Simulation summary

Q: What does ωB97M-V//r2SCAN+rVV10 give for the reaction O-InMe(dmp)* + H2O → O-In(OH)(dmp)* + CH4 (co-reactant's ligand exchange; following O-H* + InMe2(dmp) → O-InMe(dmp)* + CH4; the grafted In is bonded to one O and one OH of the surface; dmp = 3-dimethylaminopropyl) on bixbyite In2O3(111) with a bridging hydroxyl coverage of 3.4 OH/nm² (lateral cell area of 1.78 nm²) (remark: r2SCAN+rVV10 missed its lab check on barriers; a higher saddle may lie on the way; the barrier may be largely the molecule's release from another site; the saddle covers only part of the step)?
A: The activation barrier from the adsorbed state is 1.65 eV, the apparent activation energy (TS relative to the separated reactants) is 0.57 eV and the reverse barrier height with respect to the products in their adsorbed state is 1.46 eV.

Task: estimate the HSE06 ΔSCF on r2SCAN geometries result for the complex formed by the zirconium vacancy and tantalum at the hafnium position in hafnium zirconate (HfZrO4) in Pc, monoclinic (polar orthorhombic phase, Hf and Zr in alternate (001) planes, charge -1, atom: Zr with 6 O at 2.00 to 2.27 Å, 3.8 Å from the defect) (remark: such values missed their lab check, which had only other elements).
Answer: ΔE_B(Zr 3d) relative to the perfect crystal -0.03 eV

Q: What does rev-vdW-DF2 give for cyclo[C(CHCH2)CHCHCHCH]* → cyclo[C(CHCH)CHCHCHCH]* + H* on Rh(100) (remark: not checked against measurements)?
A: The Δ_rE for separately adsorbed species is 0.02 eV.

Task: estimate the DFT-HSE06 result for nitrogen at the oxygen position in rutile germanium oxide (total spin moment of 0 μB in the +3 charge state and 1 μB in the +2 charge state) (remark: it has rearranged away from the named sites; one charge is never the lowest (negative U); the same atoms are lower as another defect).
Answer: (3+/2+) thermodynamic transition level above the valence band edge 0.58 eV and (3+/2+) thermodynamic transition level below the conduction band edge 3.20 eV

Q: What does r2SCAN+rVV10 give for a cluster of 3 Re atoms on the clean β-Si3N4(0001) surface (most stable cluster geometry obtained, surface reaction not included) (remark: this method missed its lab check; the surface is metastable, as it has a lower form)?
A: The island binding energy per atom with respect to well-separated adatoms (> 0 if bound) is 0.82 eV, the energy per atom above the bulk-metal reference is 1.39 eV and the binding energy per atom relative to free atoms (positive = bound) is 6.57 eV.

Task: estimate the transition-state theory on CCSD(T)//PBE0-D3(BJ) result for the gas-phase reaction CoF2 + SiH4 → CoHF + SiH3F (remark: not checked against measurements; the program warned about an electronic state; oxidative addition wasn't searched).
Answer: base-10 logarithm of the per-molecule reaction rate in s⁻¹ at 200 °C and p(co-reactant) = 100 Pa 2.1, base-10 logarithm of the per-molecule reaction rate in s⁻¹ at 300 °C and p(co-reactant) = 100 Pa 2.4 and base-10 logarithm of the per-molecule reaction rate in s⁻¹ at 400 °C and p(co-reactant) = 100 Pa 2.7

Task: estimate the LAK on r2SCAN geometries result for an O atom (bonded to 3 In and 1 Zn; 2.62 Å from the defect) at interstitial H (charge -1; as H on metal; nearest metals Zn at 1.6 Å, Zn at 1.9 Å, In at 2.0 Å, Zn at 2.2 Å and In at 3.4 Å) in amorphous In-Ga-Zn oxide (In:Ga:Zn = 5:1:6) (remark: such values missed their lab check; a learned potential made the glass; usually not the lowest form at this charge).
Answer: ¹⁷O QCC (C_Q) 2.89 MHz

Q: What does r2SCAN+rVV10 give for vacancy-compensated Gd-doped Pca2₁ Hf0.75Zr0.25O2, Gd on 6.25% of cation sites and vacancies on 1.56% of O sites (σ = 0, Hf23Zr7Gd2O63 SQS (one configuration), homogeneous P reversal through Pbcm, O anions traversing the metal planes) (remark: 4f levels left out)?
A: The transition-state cell volume normalized per cation site is 33.02 Å^3 and the computed energy band gap (at the transition state) is 3.82 eV.

Q: What does transition-state theory with Eckart tunneling on PBE0-D3(BJ)//ωB97X-D3(BJ) give for the abstraction reaction Al(C2H5)3 + F → Al(CH3CH)(C2H5)2 + HF in the gas phase (remark: in ωB97M-V at 300 °C it's limited by collisions, so only an upper bound; overstated, as the saddle lies below the reactants; the pair may be trapped as a complex)?
A: The decadic logarithm of the reaction rate constant in cm³ per molecule per second at 100 °C in the high-pressure limit is -9.3, the decadic logarithm of the reaction rate constant in cm³ per molecule per second at 200 °C in the high-pressure limit is -9.2, the decadic logarithm of the reaction rate constant in cm³ per molecule per second at 300 °C in the high-pressure limit is -9.2 and the decadic logarithm of the reaction rate constant in cm³ per molecule per second at 400 °C in the high-pressure limit is -9.1.

Q: What does DFT-PBEsol give for the band of the antisymmetric W-F stretch of F bonded to Mo and W (2 modes per cell) at the reacting site after the step WF6 → WF5* + F* on pristine Mo(110) (A_cell = 1.1 nm²) (remark: the product may have lower forms)?
A: The mean bond distance of the stretching bonds is 1.980 angstrom.

Q: What does ωB97M-V/SMD//B3LYP-D4 give for the attack of HF2⁻, accompanied by NH4⁺, that cleaves the Ge–Si bond of GeH(SiH3)2-SiH3 (a molecular model of SiGe) in water (extra explicit H2O: 3, etchant: 1 mol/L, preassociated, pathway: direct, no adduct) (remark: this method missed its lab check)?
A: The reactant complex (RC) electronic energy relative to infinitely separated reactants is -29.1 kJ mol⁻¹, the relative electronic energy of the saddle point, Ge-F formation, Ge-Si rupture and single H transfer, referenced to the infinitely separated reactants is 131.2 kJ mol⁻¹ and the E_el(product complex) − E_el(separated reactants) is -23.5 kJ mol⁻¹.

Task: estimate the HISS + transition-state theory with a kT/h prefactor result for an As3≡Ga• dangling bond near the HfO2/GaAs(110) interface (1.0 Å into the GaAs from interface 1, the upper (110) face of GaAs against HfO2, total charge 0, reaction: Ga• + H2O → Ga-OH + H) (remark: one path at one site in one model; the released atom ends up bonded, not free; may include a change elsewhere in the stack; not checked against measurements).
Answer: log10 k_−1 (k_−1 in s⁻¹, reverse step, ZPE-corrected) at 125 °C -2.5 and log10 k_−1 (k_−1 in s⁻¹, reverse step, ZPE-corrected) at 400 °C 4.0

Q: What does DFT-PBEsol give for Pd_3 on clean ZrN(100) (most stable cluster geometry obtained, surface reaction not included) (remark: the same calculation in r2SCAN+rVV10 missed its lab check; the flat form isn't level)?
A: The island binding energy per atom with respect to well-separated adatoms (> 0 if bound) is 0.40 eV, the energy cost of splitting off one atom as an isolated adatom is 0.50 eV, the energy per atom above the bulk-metal reference is 0.71 eV and the binding energy per atom relative to free atoms (positive = bound) is 3.74 eV.

Task: estimate the rev-vdW-DF2 result for the reaction SiH2I2* → SiH2I* + I* on Si-terminated PtSi(011) (axes b < a < c) precovered with 3.8 CH3 per nm² (lateral cell area: 1.58 nm²).
Answer: length of the breaking Si-I bond in the transition state 2.67 angstrom, magnitude of the imaginary frequency at the transition state in the rigid-slab approximation 101 1/cm, net adsorbate charge at the transition state from Bader analysis -0.04 e and zero-point energy correction to the forward activation energy -0.05 eV

Task: estimate the r2SCAN with a full core hole result for the O atom (of those within 4 Å) whose 1s level changes most at an O vacancy (charge 0) in amorphous In-Ga-Zn oxide (In:Ga:Zn = 2:3:1) (remark: such values missed their lab check; a learned potential made the glass; some sites may ionize in a larger cell; some sites include a lasting rearrangement of the glass).
Answer: O K-edge absorption onset averaged over the 3 sites bonded to 3 In and 1 Zn (0.25 Mb threshold, 1 eV broadening, calibrated to the measured ZnO peak) 531.31 eV, O K-edge absorption onset averaged over the 5 sites bonded to 1 In and 2 Ga (0.25 Mb threshold, 1 eV broadening, calibrated to the measured ZnO peak) 531.82 eV, O K-edge XAS onset energy averaged over the 4 sites coordinated by 1 In, 1 Ga and 1 Zn (at a cross section of 0.25 Mb, broadened by 1 eV, aligned to the experimental ZnO peak) 531.69 eV, site-averaged O K-edge XANES centroid (32 sites, range 528–548 eV, broadening 1 eV, aligned to the experimental ZnO peak) 538.50 eV, lowest O K-edge XAS centroid among 32 sites (528–548 eV window, 1 eV broadening, aligned to the experimental peak of ZnO) 537.97 eV and O K-edge absorption centroid (528–548 eV, 1 eV broadening, calibrated to the measured ZnO peak, maximum over 32 sites) 539.25 eV

Q: What does ωB97M-V//r2SCAN+rVV10 give for the reaction PH3(g) → PH2* + H* (dissociative adsorption; PH2 goes to the In atom and H to the As atom) at two bonded surface atoms (bare In and bare As) on clean GaAs(110) surface (lateral cell area of 1.35 nm²) (remark: not checked against measurements; the adsorbed state is at another site)?
A: The reactant adsorption energy (negative if bound) is -0.77 eV.

Q: What does harmonic transition-state theory on optB88-vdW//rev-vdW-DF2 give for surface decomposition of MoCl4* to MoCl3* + Cl* on the Si termination of Mo5Si3(110) (remark: the same calculation in rev-vdW-DF2 missed its lab check on barriers; the path may not begin at the reactant's pose; it probably has a faster way to split)?
A: The log10 of the reverse rate coefficient in s⁻¹ per surface site at 300 °C, for unit coverages of the reacting species is 0.3 and the log10 of the reaction probability per gas-surface collision at 300 °C is 0.0.

Task: estimate the DFT-HSE06 result for the complex formed by yttrium at the hafnium position and sulfur at the oxygen position in monoclinic hafnium dioxide in P2_1/c, monoclinic (lowest-energy configuration for each charge state) (remark: not checked against measurements).
Answer: shift of the defect formation energy on -1.5% hydrostatic volume change, q = +3, Fermi level pinned at the valence band maximum 323 meV, shift of the defect formation energy on +1.5% hydrostatic volume change, q = +3, Fermi level pinned at the valence band maximum -350 meV, change in defect formation energy at -2% biaxial strain in the (001) plane for charge state +3, with the Fermi level at the VBM 443 meV, change in defect formation energy at +2% biaxial strain in the (001) plane for charge state +3, with the Fermi level at the VBM -656 meV, ΔE_f (q = +3, E_F = E_VBM) at -1% strain under uniaxial stress along [100] 142 meV and ΔE_f (q = +3, E_F = E_VBM) at +1% strain under uniaxial stress along [100] -151 meV

Q: What does RPBE//r2SCAN+rVV10 give for the reaction Zn* + F* + Hdmae(g) → Zn(dmae)* + HF(g) (dmae = 2-dimethylaminoethoxide) at a top Zn atom (originally bonded to 5 F) on ZnF2(110) surface (A = 1.65 nm² per surface cell) (remark: not checked against measurements)?
A: The ligand uptake energy (negative = exothermic) is 0.10 eV.

Task: estimate the HISS result for F on O's site next to Hf on Si's site in alpha-quartz SiO2 in P3221 (net spin 0 μB at charge +1 and 1 μB at charge 0, in a metastable form at charge +1) (remark: it has rearranged away from the named sites; one charge is never the lowest (negative U); such values missed their lab check).
Answer: E_em^vert (e⁻ capture, initial q = +1) 0.33 eV, Franck-Condon photoionization energy for electron release from charge 0 6.72 eV, E_em^vert (h⁺ capture, initial q = 0) 2.25 eV and vertical absorption energy for exciting a valence band electron to the defect at charge +1 8.64 eV

Task: estimate the r2SCAN ΔSCF on HSE06 geometries result for a Ga atom (bonded to 4 O at 1.85 to 1.92 Å and 1 H at 1.95 Å; bonded to the added H; 1.0 Å into the amorphous InGa3Zn2O8 from the interface) at an O vacancy with added 2 H (charge +2; 0.1 Å into the amorphous Al2O3 from the interface) in a stack of amorphous Al2O3 on amorphous InGa3Zn2O8 (remark: atoms' shifts narrowly missed their lab check; one small model of the interface; includes a wider rearrangement of the stack).
Answer: Ga 2p core-electron binding energy shift (ΔCEBE), zeroed at the interior average of the amorphous InGa3Zn2O8 film without the defect 0.59 eV

Task: estimate the LAK on r2SCAN geometries result for an O atom (bonded to 3 In at 2.08 to 2.10 Å) in amorphous oxide of In and Ga in the atomic ratio 2:1 (sample 5, generated by quenching, no defect introduced) (remark: such values missed their lab check; a learned potential made the glass).
Answer: ¹⁷O QCC (C_Q) 4.06 MHz

Task: estimate the PBEsol on r2SCAN geometries result for beryllium diffusion by exchange with a vacancy in hexagonal hafnium diboride (HfB2) in P6/mmm, hexagonal (substituting for Hf, as a complex with a vacant Hf site) (remark: not checked against measurements; may not be converged with the cell's size).
Answer: E_b(solute–vacancy), with E_b > 0 for attraction 0.07 eV

Q: What does DFT-r2SCAN give for an O atom (bonded to 1 In, 1 Ga and 1 Zn; 3.33 Å from the defect) at interstitial H (charge -1; as H on metal; nearest metals In at 1.9 Å, In at 2.0 Å, In at 3.0 Å, Zn at 3.5 Å and Zn at 3.6 Å) in amorphous In-Ga-Zn oxide (In:Ga:Zn = 2:1:3) (remark: not checked against measurements; a learned potential made the glass; usually not the lowest form at this charge; includes a lasting rearrangement of the glass; without the cell's charged background, about 0.2 eV higher per unit of positive charge; with the core hole its sign may differ)?
A: The initial-state contribution to the O 1s binding energy shift from the average over O atoms in the defect-free film is -0.08 eV and the defect-induced initial-state shift in the O 1s binding energy of the same atom is 0.00 eV.